First-principles data

Q: What does HSE06 give for ordered Ge0.75Si0.25 (P3m1)?
A: The calculated smallest direct gap is 0.620 eV.